DFT results

Compound, System, Method, Remark, Interatomic potential at 2.4 Å [eV], Interatomic potential at 2.6 Å [eV]
isolated neutral Ne–Ne diatomic system, "lowest electronic state found, relative to the separate atoms", scalar-relativistic PBE0, the same calculation in r2SCAN missed its lab check on noble gases' repulsion below 80 eV, 0.046, 0.012